DFT results

Within PBE, Hf2Ag intermetallic (No. 139) (lattice parameters set to Hf2Cu values) is found to have a density of states within about 0.2 eV of the Fermi level of 0.392 states/eV per atom and a mean Fermi velocity of 4.606 10⁵ m/s.
magnesium cadmium zinc oxide (MgCd2Zn3O6) (No. 156) ((0001) biaxial strain, ε = +2%) was studied in PBE, where its hole mass (harmonic mean over directions) equals 0.556 m_e.